Calculated properties

CHCCHCCCHCHO adsorbed on Ru(10-11); rev-vdW-DF2 (remark: this method missed its lab check); adsorption energy (negative if bound): -7.68 eV; formation energy (against CH4(g), H2O(g) and H2(g)): 6.06 eV
atomic Br adsorbed on Si-terminated hexagonal MoSi2(10-11); RPBE//rev-vdW-DF2 (remark: the same calculation in rev-vdW-DF2 missed its lab check; the surface itself rearranges); adsorption energy (negative if bound): -2.53 eV; formation energy (against HBr(g) and H2(g)): -0.94 eV
Ti(NMe2)4 adsorbed on amorphous Si3N4 with 4.3 NH2 and 4.3 NH per nm², associative (non-dissociative) adsorption at 0.86 nm⁻²; RPBE-D3//r2SCAN+rVV10 (remark: not checked against measurements; partly dissociated, with a bond stretched by over 18%; one small patch, and a learned potential made the glass; the surface is metastable, as it has a lower form; a bond of the surface opens); adsorption energy (negative if bound): -1.37 eV
aniline adsorbed on Si(100)-(2×1), with one F on each dimer atom, associative (non-dissociative) adsorption at 0.85 nm⁻²; RPBE-D3//r2SCAN+rVV10 (remark: not checked against measurements); adsorption energy (negative if bound): -0.45 eV
(2,4-dimethylpentadienyl)(ethylcyclopentadienyl)ruthenium adsorbed on bare monoclinic WO3(001), associative (non-dissociative) adsorption at 0.92 nm⁻²; r2SCAN+rVV10 (remark: not checked against measurements; the gap nearly closes, so it's sensitive to the cell and method); adsorption energy (negative if bound): -1.49 eV
Hf(NEtMe)4 adsorbed on bare TiN(100), associative (non-dissociative) adsorption at 0.56 nm⁻²; r2SCAN+rVV10 (remark: this method missed its lab check); adsorption energy (negative if bound): -2.81 eV
Rh(acac)(CO)2 adsorbed on Rh(111) precovered with 10.2 H per nm², 1.57 nm² cell, acac: acetylacetonate; r2SCAN+rVV10//rev-vdW-DF2 (remark: the same calculation in rev-vdW-DF2 missed its lab check on clean surfaces; the slab's lower magnetic state isn't used); adsorption energy (negative if bound): -3.52 eV; change in adsorption energy from the clean surface (positive if weaker): 0.43 eV
SiMe2(NMe2)2 adsorbed on bare β-Ga2O3(010), associative (non-dissociative) adsorption at 0.73 nm⁻²; HSE06-D3//r2SCAN+rVV10 (remark: not checked against measurements; the surface is metastable, as it has a lower form; at best metastable, as a reacted form is lower in r2SCAN+rVV10); adsorption energy (negative if bound): -2.64 eV
HF on bare t-W2N(001) (β-Mo2N structure type), associative (non-dissociative) adsorption at 0.68 nm⁻²; r2SCAN+rVV10 (remark: this method missed its lab check; the surface is metastable, as it has a lower form; at best metastable, as a reacted form is lower in r2SCAN+rVV10); adsorption energy (negative if bound): -0.62 eV
H2S adsorbed on α-quartz SiO2(10-10) with 7.6 vicinal silanols per nm², coverage 0.76 per nm², intact; CCSD(T)-corrected RPA+rSE//r2SCAN+rVV10 (remark: this method missed its lab check); adsorption energy (negative if bound): -0.34 eV
AlMe3 adsorbed on aminated monoclinic HfO2(001), with 3.8 bridging NH2 and 3.8 bridging OH per nm², coverage 0.95 per nm², intact; ωB97M-V//r2SCAN+rVV10 (remark: not checked against measurements; counts from the monomer, though the vapour can be largely dimers; the surface is metastable, as it has a lower form); adsorption energy (negative if bound): -1.66 eV
HNMe2 adsorbed on hydroxylated monoclinic ZrO2(-111), with 4.5 bridging OH per nm², coverage 0.75 per nm², intact; HSE06-D3//r2SCAN+rVV10 (remark: not checked against measurements); adsorption energy (negative if bound): -1.40 eV
adsorbed CF2 on hydroxylated hexagonal-phase La2O3(0001) with a hydroxyl density of 10.0 OH nm⁻², associative (non-dissociative) adsorption at 0.83 nm⁻²; rev-vdW-DF2//r2SCAN+rVV10 (remark: not checked against measurements; one of several forms of this termination; the surface is metastable, as it has a lower form; at best metastable, as a reacted form is lower in r2SCAN+rVV10; a bond of the surface opens); adsorption energy (negative if bound): -1.57 eV
iPr-dad adsorbed on Ni/Si-terminated NiSi(111), iPr-dad: 1,4-diisopropyl-1,4-diazabutadiene; optB88-vdW//rev-vdW-DF2 (remark: the same calculation in rev-vdW-DF2 missed its lab check; the surface itself rearranges); adsorption energy (negative if bound): -3.49 eV; formation energy (against CH4(g), NH3(g) and H2(g)): 4.69 eV
SiH2Cl2 on Si0.5Ge0.5(100)-(2×1):Cl, one Cl on every dimer atom, associative (non-dissociative) adsorption at 0.82 nm⁻²; r2SCAN+rVV10 (remark: not checked against measurements; one random arrangement of the alloy); adsorption energy (negative if bound): -0.24 eV
NH3 adsorbed on bare Cu(110), coverage 0.93 per nm², intact; vdW-DF2 (remark: the same calculation in r2SCAN+rVV10 missed its lab check); adsorption energy (negative if bound): -0.68 eV